DFT results

Calculations on InAl₂N₃ (space group P-3m1) with GLLB-SC yield a calculated smallest valence-to-conduction band gap at the same k-point of 4.435 eV.

With PBE0@PBE, we obtain for SrAlSiH (space group P3m1) (-0.75% biaxial strain in the (0001) plane) a calculated smallest valence-to-conduction band gap at the same k-point of 2.424 eV.

Calculations on LiBePS₄ (space group I-4) with PBE0 yield a calculated smallest valence-to-conduction band gap at the same k-point of 4.851 eV.

With HSE06@PBE, we obtain for magnesium sulfide (space group Fm-3m) (at the lattice parameters of MgSe) a calculated smallest valence-to-conduction band gap at the same k-point of 3.752 eV.